| Formula | System | Functional | Remark | Result |
|---|---|---|---|---|
| (benzene)(1,3-cyclohexadiene)ruthenium adsorbed on bare Cu2O(111) | intact molecule, surface coverage 0.81 nm^-2 | HSE06-D3//r²SCAN+rVV10 | not checked against measurements; partly dissociated, with a bond stretched by over 18% | adsorption energy (negative if bound) -1.63 eV |
| CH4 adsorbed on Mo/Si-terminated tetragonal MoSi2(110) | - | optB88-vdW//rev-vdW-DF2 | the same calculation in rev-vdW-DF2 missed its lab check | adsorption energy (negative if bound) -0.25 eV |
| SiH3OC(CH3)(CHC(CH3)(O))* on Cu(111) | - | r²SCAN+rVV10//rev-vdW-DF2 | the same calculation in rev-vdW-DF2 missed its lab check; a lower, chelated state may have been missed; some starts fell apart, so it may be short-lived | adsorption energy (negative if bound) -1.25 eV; formation energy (against CH4(g), H2O(g), SiH4(g) and H2(g)) 4.58 eV |
| acetic acid adsorbed on fluorinated β-Ga2O3(010), with 2.9 terminal F and 8.7 bridging F per nm² | intact molecule, surface coverage 0.73 nm^-2 | HSE06-D3//r²SCAN+rVV10 | not checked against measurements; the surface is metastable, as it has a lower form | adsorption energy (negative if bound) -1.71 eV |
| AlMe3 adsorbed on bare α-quartz SiO2(0001), closed by siloxane bridges | intact molecule, surface coverage 0.70 nm^-2 | RPBE-D3//r²SCAN+rVV10 | not checked against measurements; counts from the monomer, though the vapour can be largely dimers | adsorption energy (negative if bound) -0.45 eV |
| aluminum acetylacetonate species Al(acac)(CH3)2 on Mo(111) | acac: acetylacetonate | RPBE//rev-vdW-DF2 | the same calculation in rev-vdW-DF2 missed its lab check | adsorption energy (negative if bound) -0.93 eV; formation energy (against Al(s), CH4(g), H2O(g) and H2(g)) 4.86 eV |
| SiH(NMe2)3 adsorbed on Si(111), with one H on each top Si atom | intact molecule, surface coverage 0.87 nm^-2 | rev-vdW-DF2//r²SCAN+rVV10 | not checked against measurements | adsorption energy (negative if bound) -0.49 eV |
| hexafluoroacetylacetone (enol) adsorbed on chlorinated monoclinic HfO2(-111), with 2.3 terminal Cl and 6.9 bridging Cl per nm² | intact molecule, surface coverage 0.76 nm^-2 | RPBE-D3//r²SCAN+rVV10 | not checked against measurements | adsorption energy (negative if bound) -0.40 eV |
| HfCl4 on a Ge(100)-(2×1) slab whose dimer atoms each carry one Cl | intact molecule, surface coverage 0.78 nm^-2 | RPA+rSE@PBEsol//r²SCAN+rVV10 | not checked against measurements; probably bound too strongly, as single excitations are large | adsorption energy (negative if bound) -0.61 eV |
| Fe(acac)3 on hydroxylated α-Al2O3(0001) (15.3 bridging OH/nm²) | intact molecule, surface coverage 0.73 nm^-2 | r²SCAN+rVV10 | not checked against measurements | adsorption energy (negative if bound) -1.31 eV |
| N2O adsorbed on bare TiSi2(001), Strukturbericht type C54 | intact molecule, surface coverage 0.64 nm^-2 | r²SCAN+rVV10 | not checked against measurements; the thin slab distorts; the surface is metastable, as it has a lower form; at best metastable, as a reacted form is lower in r2SCAN+rVV10 | adsorption energy (negative if bound) -2.89 eV |
| atomic F adsorbed on Ru(0001) precovered with 7.9 O per nm² | 1.02 nm² cell | rev-vdW-DF2 | this method missed its lab check on clean surfaces | adsorption energy (negative if bound) -3.80 eV; change in adsorption energy from the clean surface (positive if weaker) 0.48 eV |
| atomic O on unsupported 1L WSe2 | surface coverage 0.66 /nm² | rev-vdW-DF2//r²SCAN+rVV10 | not checked against measurements | adsorption energy (negative if bound) -3.51 eV; adsorption energy (against half a free O2 molecule) -0.42 eV |
| adsorbed AlCl3 on bare Pt(111) | intact molecule, surface coverage 0.94 nm^-2 | vdW-DF2 | the same calculation in r2SCAN+rVV10 missed its lab check; counts from the monomer, though the vapour can be largely dimers | adsorption energy (negative if bound) -1.18 eV |
| SiCl3N(C(CH3)(NCH(CH3)2))(CH(CH3)2) adsorbed on the (100) surface of CoSi terminated by both Co and Si | - | RPBE//rev-vdW-DF2 | the same calculation in rev-vdW-DF2 missed its lab check; a lower, chelated state may have been missed | adsorption energy (negative if bound) 0.98 eV; formation energy (against CH4(g), NH3(g), SiH4(g), HCl(g) and H2(g)) 7.11 eV |
| CH3I adsorbed on Al/Sc-terminated Al3Sc(111) | - | r²SCAN+rVV10//rev-vdW-DF2 | the same calculation in rev-vdW-DF2 missed its lab check | adsorption energy (negative if bound) -0.78 eV; formation energy (against CH4(g), HI(g) and H2(g)) -0.05 eV |